Task: estimate the r2SCAN+rVV10 result for P21/c HfO2(10-1) on Cmcm InPO4(010).
Answer: separation work 1.75 J/m2, minimum distance across the interface d_min 1.96 Å and potential step due to the interface dipole -1.63 eV

Task: estimate the r2SCAN+rVV10 result for cubic MgAl2O4(111)/orthorhombic CaNb2O4(010).
Answer: separation work 2.94 J/m2, minimum distance across the interface d_min 1.87 Å and potential step due to the interface dipole -0.113 eV

Task: estimate the r2SCAN+rVV10 result for bilayer Li3TeO3(OH).
Answer: interfacial work of separation 0.307 J/m2, interfacial shear stiffness 38.4 GPa/nm and vertical distance between the layers' facing surface atoms 0.529 Å

Q: What does r2SCAN+rVV10 give for trigonal MgCl2(0001)/hexagonal LaSeF(0001)?
A: The separation work is 0.134 J/m2, the minimum distance across the interface d_min is 2.79 Å and the potential step due to the interface dipole is -0.0406 eV.

Task: estimate the r2SCAN+rVV10 result for tetragonal AgGaS2(110)/cubic Si(110).
Answer: separation work 1.65 J/m2, minimum distance across the interface d_min 2.17 Å and potential step due to the interface dipole -0.191 eV

Q: What does r2SCAN+rVV10 give for P-3m1 SnS2(0001) on P-3m1 HfS2(0001), fit 2?
A: The separation work is 0.238 J/m2, the minimum distance across the interface d_min is 3.40 Å and the potential step due to the interface dipole is -0.0472 eV.

Task: estimate the r2SCAN+rVV10 result for hexagonal BeO(10-10)/trigonal Mg4Ta2O9(0001).
Answer: separation work 1.60 J/m2, minimum distance across the interface d_min 1.70 Å and potential step due to the interface dipole 1.29 eV

Q: What does r2SCAN+rVV10 give for Fm-3m NaBr(100) on Pnnm FeSe2(101)?
A: The separation work is 0.426 J/m2, the minimum distance across the interface d_min is 2.92 Å and the potential step due to the interface dipole is -0.744 eV.